First-principles data

Ga2 I8 Pa1 Sr1 in P2/m by r2SCAN+rVV10 => Vzz at the Sr nucleus 2.34 ×10²¹ V/m², η of the EFG at Sr 0.98, Sr quadrupolar coupling magnitude 17.3 MHz, highest Sr NQR frequency 2.64 MHz, Vzz at the Ga nucleus 3.20 ×10²¹ V/m², η of the EFG at Ga 0.25
anticotunnite Li2O by r²SCAN => me* along c 0.75 mₑ, effective mass of electrons along the crystallographic b axis 0.82 mₑ, effective mass of electrons along the crystallographic a axis 0.91 mₑ